Calculated properties

With LAK ΔSCF on r²SCAN geometries, we obtain for a Ta atom (bonded to 1 O at 2.15 Å and 5 N at 2.17 to 2.26 Å; in the electrode's outer plane) in a stack of amorphous HfO2 between TaN(001) electrodes (remark: atoms' shifts narrowly missed their lab check; one small model of the interface) a Ta 4f binding energy relative to gas-phase TaF5 (solid referenced to the Fermi level, gas to the vacuum level) of -11.63 eV and a Ta 4f CLS vs. mean BE inside the electrode of 0.03 eV.